Computed values

DFT (r2SCAN) gives a (11-20) slab of Zr₂TiVC₄ [#160] (slab thickness = 4.7 Å) a surface energy σ of 3.34 J/m². hybrid DFT (HSE06) predicts that the (11-20) surface of Na3LaCl6 [R-3] (3.5 Å film) has a surface energy σ of 0.18 J/m². hybrid DFT (HSE06) gives a (001) slab of Sr₂Pd [#62] (slab thickness = 14.5 Å) (remark: doubtful: it includes the strain energy of another functional's geometry) a surface energy σ of 0.36 J/m². DFT-PBEsol gives a (010) slab of AlSb [#8] (slab thickness = 9.6 Å) a surface energy σ of 0.39 J/m². vdW-DF2 gives the (11-20) surface of NiAu2Sb6 [P-31m] (13.6 Å film) (remark: doubtful: it includes the strain energy of another functional's geometry) a surface energy σ of 0.29 J/m². SevenNet-l3i5 (machine-learned potential) predicts that the (010) surface of CdSnZnO3 [P21/m] (4.4 Å film) has a surface energy σ of 0.39 J/m². DFT (r2SCAN) gives a (100) slab of RbAgHgTe₂ [#12] (slab thickness = 13.7 Å) a surface energy σ of 0.16 J/m². hybrid DFT (HSE06) gives a (010) slab of Nb₃Ru [#71] (slab thickness = 9.0 Å) (remark: doubtful: it includes the strain energy of another functional's geometry) a surface energy σ of 2.58 J/m². DFT-PBEsol predicts that a (010) slab of Rb₂PdPtO₄ [#38] (slab thickness = 12.1 Å) has a surface energy σ of 0.18 J/m². r2SCAN+D3(BJ)-ATM+SOC predicts that a (11-20) slab of AuCu₅Sn₆ [#148] (slab thickness = 7.2 Å) (remark: doubtful: it includes the strain energy of another functional's geometry) has a surface energy σ of 1.02 J/m². PET-MAD-S 1.6 (machine-learned potential) gives the (001) surface of TlO4Br [Pnma] (11.4 Å film) a surface energy σ of 0.14 J/m². hybrid DFT (HSE06) gives a (100) slab of TiIrAl₂ [#119] (slab thickness = 5.8 Å) (remark: doubtful: it includes the strain energy of another functional's geometry) a surface energy σ of 2.00 J/m². PET-OMat-S (machine-learned potential) predicts that a (001) slab of HfZr₂Cr₂N₅ [#12] (slab thickness = 9.8 Å) has a surface energy σ of 1.19 J/m². DFT (r2SCAN) predicts that a (010) slab of Ag₅Cu [#8] (slab thickness = 7.1 Å) has a surface energy σ of 1.10 J/m². LDA+U predicts that a (110) slab of Ta₂Co₂AlSb [#122] (slab thickness = 10.2 Å) (remark: doubtful: it includes the strain energy of another functional's geometry) has a surface energy σ of 2.62 J/m². MACE-MPA-0 (machine-learned potential) predicts that the (001) surface of WRu2 [I41/amd] (17.6 Å film) has a surface energy σ of 2.98 J/m². DFT-PBEsol gives the (110) surface of B2 HfRu [Pm-3m] (9.1 Å film) a surface energy σ of 2.56 J/m². PET-OMat-S (machine-learned potential) predicts that a (11-20) slab of ordered Mg₂RhSn₀.₅Ge₀.₅ [#187] (slab thickness = 11.0 Å) has a surface energy σ of 0.95 J/m². DFT-PBEsol gives a (010) slab of Nb₅GaSn₂ [#15] (slab thickness = 10.6 Å) a surface energy σ of 2.13 J/m². HISS gives a (110) slab of LaZn₄ [#63] (slab thickness = 5.3 Å) (remark: doubtful: it includes the strain energy of another functional's geometry) a surface energy σ of 1.04 J/m². DFT (r2SCAN) predicts that a (101) slab of Ca₄PtAu [#123] (slab thickness = 4.0 Å) has a surface energy σ of 0.55 J/m². hybrid DFT (HSE06) predicts that a (110) slab of Hf₅Se₄ [#87] (slab thickness = 7.3 Å) (remark: doubtful: it includes the strain energy of another functional's geometry) has a surface energy σ of 0.58 J/m². mBEEF gives the (100) surface of ZrAu3 [Pmmn] (12.0 Å film) (remark: doubtful: it includes the strain energy of another functional's geometry) a surface energy σ of 1.26 J/m². MACE-MPA-0 (machine-learned potential) gives a (110) slab of Hf₅TaFe₄ [#123] (slab thickness = 8.8 Å) a surface energy σ of 1.88 J/m². DFT (r2SCAN) gives a (110) slab of Rb₂TiBr₄I₂ [#12] (slab thickness = 12.4 Å) a surface energy σ of 0.07 J/m². hybrid DFT (HSE06) gives the (10-10) surface of Mg3Y3CuGe2 [P-62m] (12.4 Å film) (remark: doubtful: it includes the strain energy of another functional's geometry) a surface energy σ of 1.30 J/m². vdW-DF3-opt1 gives a (11-20) slab of Zr₆AlO [#148] (slab thickness = 12.5 Å) (remark: doubtful: it includes the strain energy of another functional's geometry) a surface energy σ of 2.10 J/m². DFT (r2SCAN) gives the (100) surface of LaTaGe [P4/nmm] (8.1 Å film) a surface energy σ of 1.52 J/m². DFT (r2SCAN) predicts that a (001) slab of ordered Zr₀.₂Ti₀.₈ [#87] (slab thickness = 8.3 Å) has a surface energy σ of 1.72 J/m². HSE03 gives a (100) slab of Hf₂Ga₂Al [#43] (slab thickness = 9.3 Å) (remark: doubtful: it includes the strain energy of another functional's geometry) a surface energy σ of 1.75 J/m². hybrid DFT (HSE06) gives the (110) surface of Sc8AgGa2 [C2/m] (13.3 Å film) (remark: doubtful: it includes the strain energy of another functional's geometry) a surface energy σ of 1.34 J/m². DFT-PBEsol predicts that the (110) surface of Rb3CoH6 [Fm-3m] (6.0 Å film) has a surface energy σ of 0.31 J/m².